Simulation summary

Calculations on tetragonal MgIn<sub>2</sub>S<sub>4</sub> (magnesium thioindate) (P-42m, No. 111) with PBEsol+D3(BJ) (remark: doubtful) yield a hole mass (harmonic mean over directions) of 0.517 m_e.
Calculations on ScAgTe2 (P-421m) with r2SCAN yield a shear modulus (Hill average) of 23.36 GPa, a Young's modulus (Hill average) of 60.84 GPa, an elastic constant C11 of 72.61 GPa, an elastic constant C12 of 36.11 GPa and an elastic constant C13 of 43.63 GPa.
Calculations on WAu5 (Cmmm) with optB86b-vdW yield a volume of 17.2 Å³/atom.
With r2SCAN, we obtain for tetragonal Al1 Sr1 Zn3 (I4mm, No. 107) a lattice constant a of 4.397 Å, a lattice constant c of 10.61 Å, a density of 5.033 g/cm³ and a mean distance to the nearest neighbour of 2.735 Å.
Calculations on cubic Mg1 Pt4 Y1 (F-43m, No. 216) with r2SCAN yield a volume of 17.9 Å³/atom.
With HSE06, we obtain for Cd2Be3S3Se2 (Imm2) a formation energy of -0.87 eV/atom.
With DD-PBE0, we obtain for monoclinic Ba1 O3 Sn2 (C2/c, No. 15) (+1.5% shear strain between [001] and [010]) a calculated smallest direct gap of 2.559 eV.
With mBEEF, we obtain for orthorhombic N1 Ti1 Zr2 (Immm, No. 71) a calculated band gap of 0.00 eV.
With PBEsol, we obtain for rhombohedral Ca1 F6 Re1 (R-3, No. 148) a lowest optical phonon at the zone centre (negative if imaginary) of 25.79 cm⁻¹.
Calculations on trigonal Si2 Sr1 Y1 Zn2 (P-3m1, No. 164) with r2SCAN yield a formation energy of -0.61 eV/atom.
With HSE06+D3(BJ), we obtain for triclinic Ga3 S2 Se1 (P-1, No. 2) (remark: doubtful) an electron effective mass of 0.44 m_e.
Calculations on In3Al2As5 (R3m) (+4.5% uniaxial strain along [0001], other dimensions held) with MACE-MPA-0 (machine-learned potential) yield a lowest optical phonon at the zone centre (negative if imaginary) of 33.05 cm⁻¹.